{"formula": "MoSeTe", "sg": "P63mc", "xc": "DFT-LDA", "compression modulus [GPa]": 50}
{"formula": "ZnCdGeSiO6", "sg": "Pc", "xc": "MACE-MPA-0 (machine-learned potential)", "compression modulus [GPa]": 206}